Simulation summary

telluronevskite (Bi3TeSe2) was studied in r²SCAN+rVV10, where its average volume per atom equals 31.7 A^3/atom.
Dy4Te3S4 (#12) was studied in r²SCAN, where its average volume per atom equals 27.7 A^3/atom.
A (100) slab of SnAg2Te2S (#36) was studied in r²SCAN+rVV10, where its depth of the conduction band minimum below the vacuum level in semilocal DFT equals 4.69 eV and its IE (semilocal DFT) equals 4.95 eV.
Within r²SCAN with independent particles and HSE06's gap, at long wavelengths, MgCd2S3 (Cmc21) (gap: HSE06, wavelength: 450, thickness: 500) is found to have a static refractive index in the independent-particle approximation of 2.17 and a zero-frequency birefringence at the independent-particle level of 0.007.
corundum-type Nb2Mg4O9 was studied in r²SCAN, where its minimum swap energy ΔE_swap over pairs of unlike atoms equals 1.82 eV.
A substitutional Rb impurity at the Ba site in tetragonal barium peroxide (#139) was studied in r²SCAN, against HSE06's band edges, where its defect acceptor level above the valence band edge equals 1.36 eV, its depth of the defect's deepest level from the nearer band edge equals 1.36 eV, its defect luminescence band maximum equals 1.22 eV and its classical capture barrier equals 0.30 eV.
Pd5Mn (#189) was studied in r²SCAN, where its E_f equals -0.23 eV/atom.
Ga4HgSb4Te (#160) was studied in the study of doping limits (r²SCAN+rVV10, against HSE06's band edges), where its upper limit of the Fermi level under n-type doping, measured down from the CBM equals -0.01 eV and its E_pin(p-type) − E_VBM equals 0.22 eV.
Within r²SCAN, a (331) slab of Ga4As3N (#215) is found to have a surface energy of 0.73 J/m2.
Within r²SCAN, In2GeSe (#122) (remark: no self-trapped carrier was found) is found to have an E_ST (hole) of 0.00 eV.
MnNi3Ge2 (P63/mmc) was studied in r²SCAN, where its modulus of elasticity in shear equals 57 GPa and its elastic modulus equals 152 GPa.
As measured, CuYOSe (P4/nmm) has an optical gap of 2.58 eV (polycrystal, bulk sample). CuYOSe (#129) was studied in HSE06, where its theoretical bandgap equals 2.43 eV.